We ran PBEsol on cubic Au2 Nb1 (Fd$\bar{3}$m) and found that its Poisson's ratio from the Hill-averaged bulk and shear moduli is 0.413, its longitudinal sound velocity v$_l$ (polycrystalline) is 3.944 km/s, its transverse wave speed c$_T$ in a polycrystalline solid is 1.518 km/s and its θ$_D$ from elastic constants is 196.9 K.
We ran LDA on ScIn3N4 (P-43m) and found that its Poisson's ratio from the Hill-averaged bulk and shear moduli is 0.352, its longitudinal sound velocity v$_l$ (polycrystalline) is 5.840 km/s, its transverse wave speed c$_T$ in a polycrystalline solid is 2.789 km/s and its θ$_D$ from elastic constants is 381.4 K.
When cubic Au1 Mo3 (Pm$\bar{3}$n) is calculated with HSE06, the Poisson's ratio from the Hill-averaged bulk and shear moduli is 0.406, the longitudinal sound velocity v$_l$ (polycrystalline) is 5.163 km/s, the transverse wave speed c$_T$ in a polycrystalline solid is 2.053 km/s and the θ$_D$ from elastic constants is 277.0 K.
We ran PBEsol on CoIrNiAl (Pmmm) and found that its Poisson's ratio from the Hill-averaged bulk and shear moduli is 0.320, its longitudinal sound velocity v$_l$ (polycrystalline) is 5.354 km/s, its transverse wave speed c$_T$ in a polycrystalline solid is 2.757 km/s and its θ$_D$ from elastic constants is 401.7 K.
We ran HSE06 on cubic Nb1 Rh2 (Fd$\bar{3}$m) (keeping the NbCo$_2$ lattice) and found that its Poisson's ratio from the Hill-averaged bulk and shear moduli is 0.352, its longitudinal sound velocity v$_l$ (polycrystalline) is 8.269 km/s, its transverse wave speed c$_T$ in a polycrystalline solid is 3.950 km/s and its θ$_D$ from elastic constants is 573.4 K.
We ran r2SCAN on cubic Ga2 La1 (Fd$\bar{3}$m) and found that its Poisson's ratio from the Hill-averaged bulk and shear moduli is 0.251, its longitudinal sound velocity v$_l$ (polycrystalline) is 4.229 km/s, its transverse wave speed c$_T$ in a polycrystalline solid is 2.438 km/s and its θ$_D$ from elastic constants is 289.2 K.
We ran LDA on cubic Al1 Mg1 Nb1 Os1 (F$\bar{4}$3m) and found that its Poisson's ratio from the Hill-averaged bulk and shear moduli is 0.309, its longitudinal sound velocity v$_l$ (polycrystalline) is 5.702 km/s, its transverse wave speed c$_T$ in a polycrystalline solid is 2.999 km/s and its θ$_D$ from elastic constants is 404.9 K.
We ran HSE06 on cubic Sn1 V1 (P2$_1$3) (keeping the VGe lattice) and found that its Poisson's ratio from the Hill-averaged bulk and shear moduli is 0.444, its longitudinal sound velocity v$_l$ (polycrystalline) is 6.229 km/s, its transverse wave speed c$_T$ in a polycrystalline solid is 1.974 km/s and its θ$_D$ from elastic constants is 277.8 K.
When cubic Ba3 Po4 Sr1 (Pm$\bar{3}$m) is calculated with r2SCAN, the Poisson's ratio from the Hill-averaged bulk and shear moduli is 0.252, the longitudinal sound velocity v$_l$ (polycrystalline) is 2.878 km/s, the transverse wave speed c$_T$ in a polycrystalline solid is 1.657 km/s and the θ$_D$ from elastic constants is 153.8 K.
We ran r2SCAN on Sn3P4 (P-43m) and found that its Poisson's ratio from the Hill-averaged bulk and shear moduli is 0.228, its longitudinal sound velocity v$_l$ (polycrystalline) is 4.490 km/s, its transverse wave speed c$_T$ in a polycrystalline solid is 2.665 km/s and its θ$_D$ from elastic constants is 299.5 K.
When cubic Au7 Ir1 (Fm$\bar{3}$m) is calculated with vdW-DF2, the Poisson's ratio from the Hill-averaged bulk and shear moduli is 0.433, the longitudinal sound velocity v$_l$ (polycrystalline) is 2.784 km/s, the transverse wave speed c$_T$ in a polycrystalline solid is 0.956 km/s and the θ$_D$ from elastic constants is 119.1 K.
We ran AM05 on cubic Cd1 F6 Tl2 Zn1 (Fm$\bar{3}$m) and found that its Poisson's ratio from the Hill-averaged bulk and shear moduli is 0.361, its longitudinal sound velocity v$_l$ (polycrystalline) is 3.646 km/s, its transverse wave speed c$_T$ in a polycrystalline solid is 1.700 km/s and its θ$_D$ from elastic constants is 227.8 K.